DFT results

When the complex formed by nitrogen substituting for sulfur and fluorine substituting for sulfur (NS–FS) in 2H-molybdenum(IV) sulfide in P6₃/mmc, #194 (2H polytype, at the measured lattice, charge 0, atom: F with 3 Mo at 2.27 Å and 1 N at 2.41 Å, part of the defect) is calculated with DFT-r2SCAN, the ground-state q_Bader(F) is -0.71 e.
We ran DFT-r2SCAN on B3-type AlN with cation-site occupancies of 4.17% Zn and 4.17% Zr (zero stress, one Al₄₄Zn₂Zr₂N₄₈ special quasirandom structure (SQS)) (remark: not checked against measurements) and found that its energy relative to the wurtzite phase is 60.6 meV per formula unit.
We ran DFT-r2SCAN on a Ga atom (bonded to 5 O; 3.59 Å from the defect) at an O vacancy holding two H (charge +2; as one H on metal and a hydroxyl; the missing O was bonded to 1 Ga and 3 Zn; nearest metals Zn at 1.8 Å, Zn at 1.9 Å, Zn at 2.7 Å, Ga at 3.1 Å and In at 3.4 Å) in InGaZnO₄ with an amorphous structure (remark: not checked against measurements; a learned potential made the glass; without the cell's charged background, about 0.2 eV higher per unit of positive charge; with the core hole its sign may differ) and found that its Ga 1s binding energy shift in the initial-state approximation, relative to the Ga mean in the pristine film is 0.02 eV and its Ga 1s binding energy shift in the initial-state approximation, relative to the same atom without the defect is 0.14 eV.
When adsorbed AlClF₂ on Al/Rh-terminated RhAl(110) is calculated with RPBE//rev-vdW-DF2 (remark: the same calculation in rev-vdW-DF2 missed its lab check on binding energies; some starts fell apart, so it may be short-lived), the harmonic Gibbs free energy of adsorption at 10 Pa and 200 °C is 0.11 eV, the harmonic Gibbs free energy of adsorption at 10 Pa and 300 °C is 0.37 eV and the harmonic Gibbs free energy of adsorption at 10 Pa and 400 °C is 0.63 eV.
When one Ar atom in a-C:H with 36 at.% H (modeled as C₉₆H₅₄) (saddle point at one simulation cell's bottleneck, 21-membered C ring, centred 1.32 Å from the closest atom of the pristine glass, closest contact Ar···H 2.17 Å) is calculated with r2SCAN+rVV10 (remark: the glass is a bond-switching model), the Ar Bader charge is -0.02 e, the maximum atomic displacement of the glass is 1.02 Å and the strain energy stored in the glass is 0.88 eV.
When the reaction [Ce(H₂O)₈]³⁺ + NH₂OH ⇌ [Ce(NH₂OH)(H₂O)₇]³⁺ + H₂O in aqueous solution (ligand, in any protonation state: hydroxylamine) is calculated with PBE0-D3(BJ)/SMD//B3LYP-D4 with 12 explicit outer waters (remark: the same calculation in ωB97M-V/SMD missed its lab check; the method's mean absolute error on like measurements is 2.2 log units), the decadic logarithm of the complexation constant at 25 °C is 2.5.
When H at a vacancy trap on the W sublattice of tungsten semicarbide in P3̄1m, #162 (H coordination: 3 W + 1 C, incl. E_f of the W vacancy, μ_H from H₂(g), μ_W from elemental W) is calculated with DFT-r2SCAN (remark: not checked against measurements), the solution energy without ZPE correction is 1.27 eV and the solution energy E_sol including zero-point energy is 1.33 eV.
When La on Hf's site next to interstitial H in monoclinic HfO2 in P21/c (charge +1, spin 1/2, about C1 symmetry, nucleus: Hf with 7 O at 2.00 to 2.32 Å, 2.1 Å from the atom with the most spin) is calculated with PBEsol on HSE06 geometries, the site spin magnetisation (Voronoi-cell integration) is -0.009 electrons.
When the reaction Ti(CH3CH(CH3)O)4* → Ti(CH3CH(CH3)O)3* + CH3CH(CH3)O* on Si-terminated C54-TiSi2(111) precovered with 17.6 Ti per nm² (surface cell area 1.82 nm²) is calculated with harmonic transition-state theory on optB88-vdW//rev-vdW-DF2 (remark: the same calculation in rev-vdW-DF2 missed its lab check on clean surfaces' barriers; only an estimate, as no saddle converged; may be too fast, as any rise to the separated fragments isn't counted), the log10 of the reactive sticking coefficient at 300 °C is 0.0.
We ran RPBE//rev-vdW-DF2 on the reaction CH3CH(CH3)CH3* → CH3CH(CH2)CH3* + H* on Al-terminated γ-TiAl(110) (remark: the reactant is unbound in this method, so this means little) and found that its activation energy (E_a) relative to the adsorbed reactant state is 1.82 eV.
When interstitial H near the interface of pseudomorphic Si0.5Ge0.5 on Si(001) (4.1 Å into the Si from interface 1, bonded to 2 Si at charge +1, bonded to 1 Si at charge -1) is calculated with DFT-HSE06 (remark: one site in one model), the net spin polarization N↑ − N↓ in charge state -1 is 0.00 μ_B, the d(H–Si), shortest bond of the H atom, q = -1 is 1.707 Å and the intrinsic atomic orbital charge, H atom, q = -1 is -0.24 e.
When the reaction MoOF4 → MoOF3* + F* at a full inhibitor layer of bis(dimethylamino)dimethylsilane (bound by SiMe2(NMe2)2 + H* → SiC4H12N* + C2H7N; 1.8 per nm²) on a-Al₂O₃ slab with 7.2 surface OH per nm² (1.11 nm² supercell) is calculated with rev-vdW-DF2//r2SCAN+rVV10 (remark: not checked against measurements; one patch of a glass that a learned potential made; the slab has a lower form), the energy change of reaction from isolated reactants to adsorbed products is -1.09 eV.
When the mean line of the regular Ga atoms inside the β-Ga2O3 in a stack of β-Ga₂O₃(010) capped with amorphous SiO₂ is calculated with PBEsol ΔSCF on HSE06 geometries (remark: one small model of the interface), the difference of the Ga 2p binding energy from that of gaseous GaCl3 (the solid's counted from the valence band maximum of β-Ga2O3, and the gas's from the vacuum level) is -10.48 eV.
We ran DFT-HSE06 on vacancy-compensated Sr-doped Pca2₁ Hf₀.₇₅Zr₀.₂₅O₂, Sr on 6.25% of cation sites and vacancies on 3.12% of O sites (cell and ions relaxed to zero stress, single Hf₂₃Zr₇Sr₂O₆₂ SQS cell, single-domain state, 1 along the long axis, 3 along P measured from the fluorite phase) (remark: not checked against measurements) and found that its second-order elastic constant C44 is 89 GPa, its second-order elastic constant C55 is 72 GPa and its second-order elastic constant C66 is 103 GPa.
We ran rev-vdW-DF2//r2SCAN+rVV10 on the etch step *RuCl3 + *Cl → RuCl4(g) (the Ru is an adatom, and takes Cl from the terrace) on Ru(0001) with a terrace Cl density of 4.0 per nm² (1.01 nm² surface cell) (remark: not checked against measurements; its electronic state is in doubt) and found that its ΔE_rxn (to adsorbed products) is -0.25 eV and its reaction energy to the most stable adsorbed product state found is -0.36 eV.
We ran harmonic transition-state theory on r2SCAN+rVV10//rev-vdW-DF2 on CCHCH(O)CCC(ads) → CCCCHO(ads) + CHC(ads) on Mo(110) (remark: the same calculation in rev-vdW-DF2 missed its lab check on barriers) and found that its log10(k_f/s⁻¹) at 200 °C is 9.7, its log10(k_f/s⁻¹) at 300 °C is 10.3, its log10(k_f/s⁻¹) at 400 °C is 10.8 and its log10 of the reverse rate constant in s⁻¹ at 300 °C, per site at unit coverages is -0.3.